DFT results

## zinc-blende GaAs, Ir-for-Ga substitution, charge +1, spin 1/2, about C3v symmetry, nucleus: As with 4 Ga at 2.45 to 2.46 Å, 6.14 Å from the atom with the most spin, mean of 3 alike
HSE06 hybrid DFT results
remark: sensitive to the k-mesh
⁷⁵As nuclear quadrupole coupling constant: 13.8 MHz
EFG asymmetry parameter η: 0.00
Voronoi spin population of the atom: 0.016 electrons
atomic s spin population ρs (PAW sphere): 0.002 electrons
integrated p spin density inside the atomic PAW sphere: 0.008 electrons